Simulation summary

At the r2SCAN+rVV10 on rev-vdW-DF2 geometries level, an ordered monolayer of the aminosilane C10H12F5NSi (O-H* + R-SiMe2(NMe2) → O-SiMe2R* + HNMe2, R = pentafluorophenyl) on hydroxylated α-Al₂O₃(0001) (15.3 bridging OH/nm²) (coverage 2.04 molecules nm⁻², 2 per surface cell) (remark: not checked against measurements) shows a SAM formation energy per molecule vs the unfunctionalized surface and gas-phase precursor (negative if exothermic) of -0.65 eV.
At the LAK on r2SCAN geometries level, an In atom (bonded to 6 O; to 7 O without the defect; 2.93 Å from the defect) at interstitial H (charge +1; as a hydroxyl; nearest metals Ga at 2.3 Å, In at 2.7 Å, In at 2.7 Å, In at 2.9 Å and In at 2.9 Å) in amorphous indium gallium zinc oxide with an atomic ratio of In:Ga:Zn = 3:1:2 (remark: such values missed their lab check, which had only other elements; a learned potential made the glass; includes a lasting rearrangement of the glass) shows a ¹¹⁵In quadrupole coupling C_Q (eQV_zz/h) of -186 MHz.
According to r2SCAN+rVV10, antipolar o-ZrO₂ (Pbca) with 3.12% Be cation substitution compensated by 1.56% vacancies on the O sublattice (+2% biaxial strain relative to the polar phase's (001) plane, lowest-energy orientation for this phase, one Zr₃₁BeO₆₃ SQS cell) has an effective coordination number around Be of 3.0, a mean bond distance of Be to its bonded neighbours of 1.564 Å, an effective coordination number around Zr of 6.7, a mean bond distance of Zr to its bonded neighbours of 2.157 Å, an effective coordination number around O of 3.2 and a mean bond distance of O to its bonded neighbours of 2.125 Å.
According to PBE0-D3(BJ)//ωB97X-D3(BJ), the gas-phase dissociative electron attachment e⁻ + Sc(NEtMe)2(OH) → Sc(NEtMe)2⁻ + OH (remark: not checked against measurements) has a thermodynamic energy threshold E_thr at 0 K of 4.89 eV.
At the RPBE//r2SCAN+rVV10 level, the reaction O-H* + MoO2Cl2 → O-MoO2Cl* + HCl (first ligand exchange) on hydroxylated anatase TiO₂(001) with 4.7 terminal OH/nm² (1.28 nm² simulation cell) (remark: r2SCAN+rVV10 missed its lab check on barriers; a more strongly bound state lies off this path; the path ends above the lowest product, and the step's own rise may be far lower) shows an energetic span of the reaction path, desorption included (largest rise from any state to a later one) of 0.64 eV.
At the DFT-r2SCAN level, an O atom (bonded to 3 Ga; 2.55 Å from the defect) at an O vacancy with one H 2.6 Å away (charge -1; as H on metal; the missing O was bonded to 1 Ga and 3 Zn; the metals nearest to the vacant site are Ga at 1.5 Å, Zn at 1.7 Å, Zn at 1.8 Å, Zn at 3.0 Å and Ga at 3.3 Å) in amorphous indium gallium zinc oxide with an atomic ratio of In:Ga:Zn = 1:3:2 (remark: not checked against measurements; a learned potential made the glass; metals trap two of the electrons, and in HSE06 such forms are almost never as stable as charge +1; without the cell's charged background, about 0.2 eV higher per unit of positive charge; with the core hole its sign may differ) shows an initial-state contribution to the O 1s binding energy shift from the average over O atoms in the defect-free film of -0.19 eV and an initial-state O 1s core-level shift (CLS) from the same atom's binding energy in the pristine structure of 0.16 eV.
At the harmonic transition-state theory on optB88-vdW//rev-vdW-DF2 level, the reaction Cu(hfac)(cod)* → Cu(cod)* + hfac* on Al-terminated θ-CuAl2(001) precovered with 3.8 CH3 per nm² (1.83 nm² cell, cod: 1,5-cyclooctadiene, hfac: hexafluoroacetylacetonate) (remark: the same calculation in rev-vdW-DF2 missed its lab check on clean surfaces' barriers; the surface itself rearranges; a bond is so stretched that an adsorbate may be little more than its pieces; an adsorbed state may be short-lived; it may split as it lands; the search may have missed a lower arrangement of the layer; may be too fast, as any rise to the separated fragments isn't counted) shows a log10 of the forward rate constant in s⁻¹ at 200 °C of 8.8, a log10 of the forward rate constant in s⁻¹ at 300 °C of 9.5 and a log10 of the forward rate constant in s⁻¹ at 400 °C of 10.0.
At the DFT (LDA) level, wurtzite Zn₀.₆₇Mg₀.₃₃O with substitutional Na on 8.33% of cations, charge-compensated by O vacancies on 4.17% of the O sublattice (fully relaxed, one Zn₂₈Mg₁₆Na₄O₄₆ SQS, uniform switching through the layered hexagonal (P6_3/mmc) structure) (remark: the same calculation in r2SCAN+rVV10 missed its lab check; real films switch at far lower fields) shows an Ec,int from the path's maximum slope, forward direction of 10.9 MV/cm and an Ec (intrinsic, max. path slope, backward) of 10.8 MV/cm.
At the RPBE on rescaled rev-vdW-DF2 geometries level, substitutional Zr at a site 1.2 Å below the Rh(110) surface (remark: the same calculation in rev-vdW-DF2 missed its lab check on pure metals) shows a substitution energy of Zr for Rh relative to bulk Zr and bulk Rh of -2.58 eV and an E_seg (vs. equivalent site 5.2 Å deep, negative when this site is preferred) of -0.41 eV.
At the PBEsol on rescaled r2SCAN geometries level, a freestanding 1.9-nm-thick (0001)-oriented thin film of Si₂V (P6₂22, No. 180) (9-layer slab) (remark: not checked against measurements) shows an excess energy with respect to bulk at 0 K of 0.196 eV per atom and an energy relative to bulk, normalised to the nominal surface area (T = 0 K) of 2.39 J/m².
At the r2SCAN+rVV10 level, monolayer MoTe₂ with an adsorbed Bi_4 cluster (energetically best arrangement flat on the substrate) shows a shortest Bi-Bi distance in the cluster of 2.94 Å, a shortest bond length to surface Te of 3.73 Å, a cluster net charge from Bader analysis of 0.12 e, a total Hirshfeld spin moment of the cluster of 0.1 μ_B and a cluster–substrate binding energy excluding the relaxation of the detached cluster (positive = bound) of 0.86 eV.
According to r2SCAN+rVV10//rev-vdW-DF2, CH₃I on the (111) surface of platinum (remark: the same calculation in rev-vdW-DF2 missed its lab check on binding energies) has a harmonic free energy of adsorption at 10 Pa and 200 °C of -0.12 eV, a harmonic free energy of adsorption at 10 Pa and 300 °C of 0.11 eV and a harmonic free energy of adsorption at 10 Pa and 400 °C of 0.33 eV.
At the ωB97M-V/SMD//B3LYP-D4 with 12 explicit outer waters and a learned potential's vibrations level, the aqueous conversion of [Pb(HSO4)(H2O)6]⁺ (pentagonal bipyramidal, singlet, ligand bound by 1 sulfuryl O, protonated at sulfuryl O) to [Pb(HSO4)(H2O)5]⁺ (octahedral, singlet, ligand bound by 1 sulfuryl O, protonated at sulfuryl O) (balanced by liquid water; ligand, in any protonation state: sulfate) (remark: not checked against measurements; unsure by about 10 kJ/mol) shows a standard Gibbs energy change at 25 °C of 10.0 kJ/mol.
At the LAK on r2SCAN geometries level, an H atom (neighbours Zn at 1.75 Å (which has 3 O), In at 2.20 Å (4 O); nearest O at 2.38 and 2.74 Å) at interstitial H (charge 0; as H on metal; nearest metals Zn at 1.8 Å, In at 2.2 Å, In at 2.8 Å, In at 3.0 Å and Zn at 3.1 Å) in amorphous In-Zn mixed oxide with a molar In-to-Zn ratio of 5:1 (remark: a learned potential made the glass; the structure isn't a minimum in HSE06; this form is never the stable one in HSE06) shows a ¹H isotropic hyperfine coupling constant of 706 MHz, a principal value of A(¹H) with the smallest magnitude of 705 MHz, a principal value of A(¹H) with the second-largest magnitude of 706 MHz and a strongest principal hyperfine coupling to the hydrogen-1 nucleus of 707 MHz.
At the binary-encounter-Bethe (BEB) theory on G0W0 levels//ωB97X-D3(BJ) level, gaseous VBr2 (name: vanadium dibromide) (remark: not checked against measurements) shows a total cross section for ionization by electron impact at 10 eV of 0.0102 Å², a total cross section for ionization by electron impact at 12 eV of 0.695 Å², a total cross section for ionization by electron impact at 15 eV of 2.95 Å², a total cross section for ionization by electron impact at 20 eV of 5.97 Å², a total cross section for ionization by electron impact at 30 eV of 9.51 Å² and a total cross section for ionization by electron impact at 50 eV of 11.9 Å².
According to DFT-PBEsol, an isolated Au adatom on strained Ir(111) (in-plane εxx = εyy = −3%) (remark: the same calculation in r2SCAN+rVV10 missed its lab check on metal adatoms) has an adatom adsorption energy, E_ads = E(slab+atom) − E(slab) − E(atom) of -3.201 eV.
According to r2SCAN-D4//ωB97X-D3(BJ), the gas-phase ligand-exchange reaction SiF₄ + BBr₃ → SiBrF₃ + BBr₂F (remark: not checked against measurements) has an enthalpy of activation at 298 K (singlet pathway, from separated reactants) of 110.1 kJ/mol.
At the r2SCAN+rVV10 level, one magnesium atom adsorbed on the bare (001) face of β-phase Mo₂N (remark: this method missed its lab check on metal adatoms; the slab's magnetism may be an artefact) shows an adatom adsorption energy, E_ads = E(slab+atom) − E(slab) − E(atom) of -1.861 eV.
According to HSE06 on r2SCAN geometries, a Ga atom (bonded to 5 O at 1.91 to 2.13 Å) in amorphous In-Ga mixed oxide with a molar In-to-Ga ratio of 1:2 (non-defective cell, melt-quench realization 7) (remark: such values missed their lab check; a learned potential made the glass; the sign means little, as η is near 1) has a ⁷¹Ga C_Q of 16.3 MHz.
At the r2SCAN on r2SCAN+rVV10 geometries level, an O atom (in ClMoO2; bonded to Mo) of reacted MoO2Cl2 (split into ClMoO2 (on Ga and O) and Cl (on Ga)) on adsorbate-free β-Ga₂O₃(010) (surface concentration Γ = 0.73 nm⁻²) (remark: the surface is metastable, as it has a lower form; other products may be lower) shows a Bader charge on O in the ground state of -0.75 e.
According to RPBE//r2SCAN+rVV10, the etch step (*N)2(*NH)Si(NH2) + HF(g) → (*N)2(*NH)SiF + NH3(g) (HF replacing NH2) on amorphous Si₃N₄ surface terminated with 4.3 NH₂ and 4.3 NH per nm² (scission of the 1.71 Å bond at the Si with starting Si-N bonds of 1.71, 1.71, 1.81 and 1.85 Å, in-plane cell area 1.16 nm²) (remark: not checked against measurements; a proton is already shared or passed in the adsorbed state; one patch of a glass that a learned potential made; one site of one small amorphous model; the surface is metastable, as it has a lower form) has an energy change on adsorption of the intact reactant (negative if bound) of -0.54 eV.
At the PBE0-D4//rev-vdW-DF2 level, solid Os(C12H13)(C5Me5) (C12H13 has SMILES CC1(C)C=CC=C2C=CC=C[C-]21) (hypothetical molecular crystal, P21/c, primitive cell containing 4 f.u., structure prototype: the Ru analog) (remark: the same calculation in rev-vdW-DF2 missed its lab check on differences between like compounds) shows an electronic energy change on sublimation (no vibrational terms) of 99.9 kJ/mol, a heat of sublimation at 298 K (approximated as static energy − 2RT) of 95.0 kJ/mol and a D4 dispersion contribution to the static sublimation energy of 121.1 kJ/mol.
At the DD-PBE0 on HSE06 geometries level, Rh(Hf) in baddeleyite-type HfO₂ (charge +1, spin 1, about C1 symmetry, nucleus: O with 1 Rh at 2.14 Å and 3 Hf at 2.17 to 2.37 Å, 2.14 Å from the atom with the most spin) shows a Fermi contact hyperfine coupling a_iso of ¹⁷O of -2.83 MHz, an axial component of the ¹⁷O hyperfine tensor, (A∥ − A_iso)/2 of -3.54 MHz, an e²qQ/h for ¹⁷O of -4.54 MHz and a Voronoi spin population of the atom of 0.032 electrons.
At the HSE06+rVV10 on r2SCAN+rVV10 geometries level, Fe adatom on free-standing 1H-MoSe₂ monolayer with a MoSe_6 vacancy, one Mo removed with all six nearest Se (remark: the same calculation in r2SCAN+rVV10 missed its lab check; the empty opening is metastable; a lower state that displaces an atom of the sheet isn't counted) shows a −ΔE_ads at the most stable site, relative to the free atom of 4.36 eV and a ΔE at the most stable site, relative to an adatom on the defect-free sheet of -3.63 eV.